When scandium palladium telluride (ScPd6Te) (P4/mmm) is calculated with HSE06 hybrid DFT, the energy of formation is -0.7 eV/atom.
When niobium tin telluride (NbSn2Te6) (C2/m) is calculated with TM (remark: doubtful: it includes the strain energy of another functional's geometry), the energy of formation is -0.2 eV/atom.
We ran r²SCAN+rVV10 on TaW2Se4Te2 (P3m1) and found that its energy of formation is -0.5 eV/atom.
When Ag3RuF7 (Cm) is calculated with DFT (PBEsol), the energy of formation is -1.3 eV/atom.
When praseodymium palladium zinc oxide (Pr2PdZnO6) (R-3) is calculated with DFT (PBEsol), the energy of formation is -2.2 eV/atom.
We ran DFT (PBEsol) on intermetallic MnCo3 (P63/mmc) (remark: doubtful: it relaxed to a cell whose proportions differ from the given one's by over 8%) and found that its energy of formation is 0.0 eV/atom.
When Al6N2P3Sb (Pm) is calculated with r2SCAN meta-GGA, the energy of formation is -0.7 eV/atom.
We ran r2SCAN meta-GGA on Sr3TiGeO7 (I4mm) and found that its energy of formation is -3.0 eV/atom.
We ran rSCAN on intermetallic MoRu5CoAl5 (I-4m2) (remark: doubtful: it includes the strain energy of another functional's geometry) and found that its energy of formation is -0.6 eV/atom.
We ran AM05 on Tl2Al3P3S3 (Pmm2) (remark: doubtful: it includes the strain energy of another functional's geometry) and found that its energy of formation is -0.4 eV/atom.
We ran SevenNet-l3i5 (machine-learned potential) on intermetallic IrNi6 (R-3m) and found that its energy of formation is 0.1 eV/atom.
We ran rev-vdW-DF2 on intermetallic YIn4 (P21/m) and found that its energy of formation is -0.3 eV/atom.
When InSbS3Se (P1) is calculated with PBEsol+D3 (remark: doubtful: it includes the strain energy of another functional's geometry), the energy of formation is -0.2 eV/atom.
We ran SevenNet-l3i5 (machine-learned potential) on MnGe4Se5 (Immm) and found that its energy of formation is -0.2 eV/atom.
When NbCu2 (Immm) is calculated with revTPSS (remark: doubtful: it includes the strain energy of another functional's geometry), the energy of formation is 0.2 eV/atom.
When Mn2FePtNi2 (P4mm) is calculated with mBEEF (remark: doubtful: it includes the strain energy of another functional's geometry), the energy of formation is -0.3 eV/atom.
We ran PBEsol+D3 on magnesium aluminum telluride (Mg2Al2Te5) (P-3m1) (remark: doubtful: it includes the strain energy of another functional's geometry) and found that its energy of formation is -0.6 eV/atom.
When HfZrTi2Pd2 (I4/mmm) (I4/mmm order with 100% unlike pairs) is calculated with r2SCAN meta-GGA, the energy of formation is -0.5 eV/atom.
We ran DFT (PBEsol) on chromium gallium carbide (Cr5Ga2C3) (R-3m) and found that its energy of formation is -0.2 eV/atom.
We ran LAK on Ba2ZnMoO6 (Fm-3m) (remark: doubtful: it includes the strain energy of another functional's geometry) and found that its energy of formation is -2.7 eV/atom.
When Y8C2BiP3 (Amm2) is calculated with DFT (PBEsol), the energy of formation is -0.8 eV/atom.
We ran r2SCAN meta-GGA on Lu4CTe3 (Cmmm) and found that its energy of formation is -1.2 eV/atom.
When AuGaS2 (I-42d) is calculated with PET-OMAD-S (machine-learned potential), the energy of formation is -0.4 eV/atom.
We ran DFT (PBEsol) on cerium iridium rhodium boride (Ce2IrRh5B2) (I4/mmm) and found that its energy of formation is -0.7 eV/atom.